DFT (PBE) run on Pt8Ge3Si5 [Pm], -0.5% biaxial strain in the (001) plane finished: lattice constant a = 5.685 Å, lattice constant b = 3.644 Å, lattice constant c = 12.23 Å, density = 12.58 g/cm³, mean distance to the nearest neighbour = 2.449 Å, shortest distance from Si to its first shell of neighbours = 2.408 Å
DFT (PBE) run on Ag2TaNbS6 [P4/m], at 6 GPa finished: lattice constant a = 6.418 Å, lattice constant c = 4.657 Å, density = 5.903 g/cm³, mean distance to the nearest neighbour = 2.445 Å, mean distance from the Ag site to its 4 nearest neighbours = 2.718 Å
DFT (PBEsol) run on C1 Hf1 N1 Ti1 [P4/mmm], uniaxial strain ∥ [001]: +0.8% finished: lattice constant a = 3.148 Å, lattice constant c = 4.405 Å, density = 9.604 g/cm³, mean distance to the nearest neighbour = 2.202 Å, shortest distance from Hf to its first shell of neighbours = 2.202 Å, longest distance from Hf to its first shell of neighbours = 2.226 Å
PBE+D3(BJ) run on Nb1 Se1 Te1 [P-6m2] finished: lattice constant a = 3.495 Å, lattice constant c = 13.13 Å, density = 7.160 g/cm³, mean distance to the nearest neighbour = 2.694 Å, shortest distance from Nb to its first shell of neighbours = 2.608 Å, longest distance from Nb to its first shell of neighbours = 2.780 Å
DFT (PBEsol) run on InAl2As2Sb [Imm2], +0.8% uniaxial strain along [010] finished: lattice constant a = 4.200 Å, lattice constant b = 12.78 Å, lattice constant c = 5.914 Å, density = 4.607 g/cm³, mean distance to the nearest neighbour = 2.528 Å, shortest distance from As to its first shell of neighbours = 2.468 Å
DFT (PBE) run on C2 Ta1 Ti1 [R3m], (0001) biaxial strain, ε = -2% finished: lattice constant a = 3.318 Å, lattice constant c = 16.85 Å, density = 7.838 g/cm³, mean distance to the nearest neighbour = 2.050 Å, shortest distance from Ti to its first shell of neighbours = 2.035 Å, longest distance from Ti to its first shell of neighbours = 2.090 Å
PBE+D3(BJ) run on Al2NP [P-6m2] finished: lattice constant a = 3.604 Å, lattice constant c = 6.839 Å, density = 2.136 g/cm³, mean distance to the nearest neighbour = 2.081 Å
DFT (PBEsol) run on Mg1 O5 Zn4 [P3m1], (0001) biaxial strain, ε = -0.5% finished: lattice constant a = 3.232 Å, lattice constant c = 26.09 Å, density = 5.147 g/cm³, mean distance to the nearest neighbour = 1.969 Å, shortest distance from Mg to its first shell of neighbours = 1.957 Å, longest distance from Mg to its first shell of neighbours = 1.981 Å